Computed values

Calculations on the (0001) surface of LuMg2SbO6 (space group R3) with r²SCAN (remark: may be polar) yield a surface energy σ of 1.58 J m-2. With r²SCAN, we obtain for the (001) surface of MgNi2Si2 (space group Cmcm) (no spin) a surface energy σ of 1.09 J m-2. With r²SCAN, we obtain for the (113) Cu2Si3Zr2 surface (space group #129) a surface energy σ of 1.79 J m-2. With r2SCAN+rVV10, we obtain for the (110) BaC2O2N4·3H2O surface (space group #14) a surface energy σ of 0.33 J m-2. Calculations on the (201) EuO4Sr3 surface (space group #65) with r2SCAN+rVV10 yield a surface energy σ of 0.71 J m-2. Calculations on the (10-11) AlNTi2 MAX phase surface with r2SCAN+rVV10 yield a surface energy σ of 2.34 J m-2. With r²SCAN, we obtain for the (130) AlGeSc surface (space group #63) a surface energy σ of 0.95 J m-2. Calculations on the (112) Os17Zr54 surface (space group #71) with r²SCAN yield a surface energy σ of 1.93 J m-2. Calculations on the (11-2) surface of Sr5Bi3O12 (space group P-1) with r²SCAN yield a surface energy σ of 0.87 J m-2. With r²SCAN, we obtain for the (201) CMn6NZn2 surface (space group #123) a surface energy σ of 1.66 J m-2. Calculations on the (001) C11b NbSi2 surface (space group #139) with r²SCAN yield a surface energy σ of 1.71 J m-2. Calculations on the (001) AgPd15Sn4 surface (space group #123) with r²SCAN yield a surface energy σ of 1.47 J m-2. With r²SCAN, we obtain for the (010) LaS3Sb surface (space group #33) a surface energy σ of 0.28 J m-2. With r2SCAN+rVV10, we obtain for the (102) surface of InBF4 (space group Pnma) (remark: perhaps lowered by a distortion) a surface energy σ of 0.17 J m-2. Calculations on the (001) Bi3GeS6 surface (space group #36) with r2SCAN+rVV10 yield a surface energy σ of 0.26 J m-2. With r²SCAN, we obtain for the (110) CuHfTi surface (space group #129) a surface energy σ of 2.10 J m-2. Calculations on the (101) surface of MgNi2P (space group Pnma) (no spin) with r²SCAN yield a surface energy σ of 1.33 J m-2. Calculations on the (110) antifluorite Na2O surface with r²SCAN yield a surface energy σ of 0.60 J m-2. With r²SCAN, we obtain for the (210) surface of PdCuZn3 (space group Pnma) a surface energy σ of 1.19 J m-2. With r²SCAN, we obtain for the (021) Hf3N4Na surface (space group #65) a surface energy σ of 1.29 J m-2. Calculations on the (101) ordered In0.5Ga0.5Bi surface (space group #129) with r2SCAN+rVV10 yield a surface energy σ of 0.56 J m-2. With r²SCAN, we obtain for the (110) surface of Sc2HfSe4 (space group Cmmm) a surface energy σ of 0.69 J m-2. With r2SCAN+rVV10, we obtain for the (211) half-Heusler MgPdSb surface a surface energy σ of 1.19 J m-2. With r²SCAN, we obtain for the (112) Pd2Si2U surface (space group #139) a surface energy σ of 1.43 J m-2. Calculations on the (101) orthorhombic perovskite HfO3Sr surface (space group #62) with r²SCAN yield a surface energy σ of 1.33 J m-2. With r²SCAN, we obtain for the (105) Nb2RhZr2 surface (space group #139) a surface energy σ of 1.97 J m-2. With r2SCAN+rVV10, we obtain for the (120) surface of Ag2CdSiS4 (space group Pmn21) (remark: perhaps lowered by a distortion) a surface energy σ of 0.39 J m-2. Calculations on the (111) CoRhV6 surface (space group #200) with r²SCAN yield a surface energy σ of 2.97 J m-2. Calculations on the (013) orthorhombic GeNi2 surface (spin polarization neglected) with r²SCAN yield a surface energy σ of 1.50 J m-2. With r²SCAN, we obtain for the (100) AlCu7 surface (space group #225) a surface energy σ of 1.73 J m-2. With r²SCAN, we obtain for the (100) GeS3Sc6 surface (space group #11) a surface energy σ of 1.05 J m-2. With r2SCAN+rVV10, we obtain for the (0001) surface of Be (space group P63/mmc) a surface energy σ of 1.97 J m-2. Measurements on Be (hcp, P63/mmc) find a mean surface energy of 1 J/m².